formula	space group	case	functional	result
CsHgGaSe₃ (cesium mercury gallium selenide)	C2/c, monoclinic	temperature: 300	r2SCAN+rVV10	lattice thermal conductivity along c at 300 K by the Boltzmann equation in r2SCAN 0.29 W/(m K)
InSbTe	Pnma	temperature: 600, bands: hse06, carriers: electrons, doping: 19	perturbation theory (r2SCAN)	electronic permittivity, as AMSET was given it 11.9